[LAK ΔSCF on r2SCAN geometries] a-InZnO (In:Zn = 2:1), Zn atom (neighbours O at 1.98, 2.04, 2.06, 2.10 and 2.14 Å; nearest metal Zn at 2.85 Å; 2.65 Å from the defect) at interstitial H (charge +1; as a hydroxyl; nearest metals In at 2.6 Å, In at 2.6 Å, Zn at 2.7 Å, Zn at 2.8 Å and Zn at 3.0 Å) (remark: not checked against measurements; a learned potential made the glass; includes a lasting rearrangement of the glass; without the cell's charged background, about 0.2 eV higher per unit of positive charge): ΔBE(Zn 2p) relative to the Zn mean in the defect-free film = -0.04 eV
[HSE06] beta-Si3N4 in P63/m, C on Si's site next to interstitial H, charge 0, spin 1/2, about Cs symmetry, nucleus: N with 1 C at 1.47 Å and 2 Si at 1.77 to 1.80 Å, 1.47 Å from the atom with the most spin, mean of 2 alike (remark: this charge is never the stable one): ¹⁴N HFC principal value Aii (lowest in magnitude) = 3.76 MHz, principal component of A(¹⁴N) with the second-largest magnitude = 3.98 MHz, principal ¹⁴N hyperfine coupling constant of largest magnitude = 13.4 MHz, core spin-polarisation contribution to the ¹⁴N Fermi contact term = -1.95 MHz